Computed values

We ran PET-OMat-S (machine-learned potential) on 3C-carborundum and found that its energy per atom referenced to form 1 in space group P63mc is -5.62 meV per atom.

When hexagonal zinc monosulfide (P63/mmc) is calculated with PBE+D4 (remark: doubtful: it includes the strain energy of another functional's geometry), the energy per atom referenced to form 1 in space group P63mc is 281.9 meV per atom.